| Formula | Space group | Theory | Remark | Largest atomic moment [μB] | Magnetisation [T] | Lead of parallel spins over the best other order [meV per magnetic atom] |
|---|---|---|---|---|---|---|
| SrCoTeO6 | P312 | r2SCAN+U | the magnetic order is undecided | 0.94 | 0.00 | 0.0 |